Computed values

[r2SCAN] In6 Pd5 in #12, neutral In vacancy (VIn) (13-fold site), cell size N_atoms = 33: mean outward shift of the defect site's first shell of neighbours = -0.023 Å, largest shift of a host atom = 0.222 Å
[r2SCAN] Cr1 F6 Rb2 in #225, neutral F vacancy (VF), cell size N_atoms = 36: mean outward shift of the defect site's first shell of neighbours = 0.015 Å, largest shift of a host atom = 0.228 Å